First-principles data

Zr24P8H in P2 by r2SCAN+rVV10 => shear modulus 71 GPa, Young's modulus 182 GPa
ZrPd2P2 in No. 164 by DFT (r2SCAN) => shear modulus 57 GPa, Young's modulus 153 GPa
Lu2NiIn2Sn4 in No. 65 by DFT (r2SCAN) => shear modulus 41 GPa, Young's modulus 102 GPa
Re3Ni in No. 221 by DFT (r2SCAN) => shear modulus 164 GPa, Young's modulus 427 GPa
CuGePSe in No. 160 by r2SCAN+rVV10 => shear modulus 34 GPa, Young's modulus 90 GPa
HoBiTe3 in No. 160 by r2SCAN+rVV10 => shear modulus 20 GPa, Young's modulus 49 GPa
Zr2Co3Ga in No. 194 by DFT (r2SCAN) => shear modulus 73 GPa, Young's modulus 186 GPa
B2 FeCo by DFT (r2SCAN) => shear modulus 119 GPa, Young's modulus 297 GPa
Ba3CrO5 in No. 140 by DFT (r2SCAN) => shear modulus 38 GPa, Young's modulus 99 GPa
Nb7VSi8O32 in No. 8 by DFT (r2SCAN) => shear modulus 96 GPa, Young's modulus 250 GPa
Hf2ReCu in No. 225 by DFT (r2SCAN) => shear modulus 69 GPa, Young's modulus 184 GPa
Nb3B2 in No. 127 by DFT (LDA) => shear modulus 183 GPa, Young's modulus 446 GPa
CoIn8Ga7Sb16 in No. 121 by r2SCAN+rVV10 => shear modulus 23 GPa, Young's modulus 61 GPa
marcasite FeS2 in Pnnm by DFT (r2SCAN) => shear modulus 136 GPa, Young's modulus 316 GPa; vs experiment: FeS2 (pyrite, Pa-3): shear modulus = 132.5 GPa, Young's modulus = 299.9 GPa
CdZnSn2As4 in No. 82 by DFT (r2SCAN) => shear modulus 30 GPa, Young's modulus 77 GPa
Ba3P6O6N8 in P-3 by DFT (r2SCAN) => shear modulus 58 GPa, Young's modulus 146 GPa
ScNi2Ge3 in No. 139 by DFT (r2SCAN) => shear modulus 55 GPa, Young's modulus 145 GPa
rock-salt YAs in Fm-3m by r2SCAN+rVV10 => shear modulus 59 GPa, Young's modulus 143 GPa
MnP-type PdGe in Pnma by DFT (LDA) => shear modulus 57 GPa, Young's modulus 151 GPa
Gd2RhSi3 in No. 191 by DFT (r2SCAN) => shear modulus 69 GPa, Young's modulus 170 GPa
SrBiVO5 in No. 61 by r2SCAN+U => shear modulus 33 GPa, Young's modulus 85 GPa
InGaSeS in No. 160 by r2SCAN+rVV10 => shear modulus 19 GPa, Young's modulus 48 GPa
Zr5PdSb3 in No. 193 by DFT (r2SCAN) => shear modulus 62 GPa, Young's modulus 159 GPa
MoRh2 in No. 62 by DFT (r2SCAN) => shear modulus 143 GPa, Young's modulus 368 GPa